Computed values

Sn2Si5Ge7 in Imm2, Imm2 order with 43% unlike pairs | B3LYP (remark: doubtful: it includes the strain energy of another functional's geometry) | energy relative to the Imm2 order with 29% unlike pairs 1.187 meV/atom
Hg₅S₂Se₂Te in I4̄m2, Imm2-ordered, unlike-pair fraction 57% | PBE | energy relative to the Imm2 order with 29% unlike pairs -1.135 meV/atom